Computed values

Sc6PdSn2 (P-62m) by DFT-r2SCAN → elastic modulus c11 132 GPa, elastic modulus c12 43.7 GPa, elastic modulus c13 66.8 GPa, elastic modulus c33 82.6 GPa, elastic modulus c44 51.4 GPa
Pt6Ge5 (P2_1/m) by DFT-r2SCAN → elastic modulus c11 238 GPa, elastic modulus c12 139 GPa, elastic modulus c13 119 GPa, elastic modulus c22 200 GPa, elastic modulus c23 130 GPa, elastic modulus c33 295 GPa
SbAsP2 (Cm) by r2SCAN+rVV10 → elastic modulus c46 -8.5 GPa
PtAgBi (F-43m) by DFT-r2SCAN → elastic modulus c11 121 GPa, elastic modulus c12 92.6 GPa, elastic modulus c44 13.9 GPa
Al2VS4 (C2/m) by DFT-r2SCAN → elastic modulus c11 129 GPa, elastic modulus c12 55.1 GPa, elastic modulus c13 44.8 GPa, elastic modulus c22 164 GPa, elastic modulus c23 39.2 GPa, elastic modulus c33 193 GPa
YCr6Ge6 (Amm2) by DFT-r2SCAN → elastic modulus c11 262 GPa, elastic modulus c12 45.5 GPa, elastic modulus c13 51.1 GPa, elastic modulus c22 152 GPa, elastic modulus c23 14.6 GPa, elastic modulus c33 159 GPa
Na2CeSb2Se6 (C2/m) by r2SCAN+rVV10 → elastic modulus c46 4.8 GPa
Mg2MnSbO6 (P21/m) by r2SCAN+U → elastic modulus c46 3.6 GPa
Bi2Te7Cl8 (P-1) by r2SCAN+rVV10 → elastic modulus c44 8.5 GPa, elastic modulus c55 10.8 GPa, elastic modulus c66 13.2 GPa, elastic modulus c14 -0.1 GPa, elastic modulus c15 4.2 GPa, elastic modulus c16 -1.7 GPa
MgSnP2O7 (P2_1/c) by DFT-r2SCAN → elastic modulus c11 126 GPa, elastic modulus c12 33.9 GPa, elastic modulus c13 31.3 GPa, elastic modulus c22 101 GPa, elastic modulus c23 20.4 GPa, elastic modulus c33 76.3 GPa
ZnSeO3 (Pbca) by DFT-r2SCAN → elastic modulus c11 112 GPa, elastic modulus c12 79.7 GPa, elastic modulus c13 22.7 GPa, elastic modulus c22 166 GPa, elastic modulus c23 39.5 GPa, elastic modulus c33 53.8 GPa
MgNiGe (Pnma) by DFT-r2SCAN → elastic modulus c44 34.1 GPa, elastic modulus c55 49.7 GPa, elastic modulus c66 32.8 GPa